Computed values

Ba5O4 (space group #87) by MACE-MPA-0 (machine-learned potential) → bulk modulus K 35 GPa
CoRh2Ru (space group #123) by DFT (PBEsol) → density of states within about 0.2 eV of the Fermi energy 1.162 states/eV per atom, ⟨v_F⟩ 3.975 10⁵ m/s, spin polarisation in the vicinity of the Fermi level -21.50 %, G_H 169.6 GPa, modulus of elasticity (Hill average) 423.0 GPa, second-order elastic constant C11 535.5 GPa